Simulation summary

| compound | system | functional | remark | result |
|---|---|---|---|---|
| restructured bare (010) surface of β-Ga2O3 following adsorption of 5.1 molecules of HCl per square nanometer | 1.37 nm^2 surface supercell | r2SCAN+rVV10 | a rebuilt layer, which a real surface needn't reach; from a provisional projection | average ICOHP of the H-O bonds for added H coordinated to 1 O -8.88 eV; mean BO(H–O) by ICOBI, added H bonded to 1 O 0.74 |
| cleavage of free SbCl3(OH2)⁺ into SbCl2(OH2) and Cl with the charge retained on the Cl fragment | - | ωB97M-V//ωB97X-D3(BJ) | not checked against measurements | energy of dissociation at 0 K 6.75 eV |
| amorphous InGaZnO4 | O atom (bonded to 2 In, 1 Ga and 1 Zn; 2.77 Å from the defect) at an O vacancy holding one H (charge -1; as H on metal; the missing O was bonded to 1 In, 1 Ga and 1 Zn; nearest metals In at 1.6 Å, Ga at 1.7 Å, Zn at 2.5 Å, Zn at 2.7 Å and Ga at 3.7 Å) | r²SCAN | not checked against measurements; a learned potential made the glass; metals trap two of the electrons, and in HSE06 such forms are almost never as stable as charge +1; without the cell's charged background, about 0.2 eV higher per unit of positive charge; with the core hole its sign may differ | initial-state O 1s core-level binding energy shift relative to the O average in the defect-free film 0.07 eV; initial-state chemical shift of the O 1s XPS binding energy from the same atom's defect-free value -0.31 eV |
| amorphous In-Ga-Zn-O (In:Ga:Zn = 2:1:1) | O atom (bonded to 1 In, 1 Ga and 1 Zn at 1.84 to 2.12 Å) (the lower in coupling of 2 such), defect-free, melt-quenched sample 5 | LAK on r2SCAN geometries | such values missed their lab check; a learned potential made the glass | ¹⁷O QCC (C_Q) 4.56 MHz |